{"formula": "HfPdCuIn", "sg": "F-43m", "case": "+3% biaxial strain in the (110) plane", "xc": "HSE03", "lowest optical phonon frequency at Γ (imaginary shown as negative) [cm^-1]": 84.31}